Computed values

## low-density amorphous InGaZnO4 (4.75 g/cm³), O atom (bonded to 1 Ga and 3 Zn at 1.90 to 2.07 Å), pristine, quenched model 6
r²SCAN with semicore states results
remark: such values missed their lab check; a learned potential made the glass
quadrupole coupling C_Q of ¹⁷O: -3.22 MHz